Calculated properties

At the rev-vdW-DF2 level, an ordered monolayer of the alcohol C8H18O (R-OH → RO* + ½ H2, R = octyl) on clean Au(111) (5.49 molecules per nm², 2 per cell) (remark: this kind of calculation missed its lab check; such tilts were far too large; without the herringbone reconstruction) shows an average cant angle of the tails, measured from the surface normal of 25 °.